Calculated properties

Task: estimate the vdW-DF-C09 result for a 2D slab of TiSSe (remark: doubtful).
Answer: electron affinity χ 5.95 eV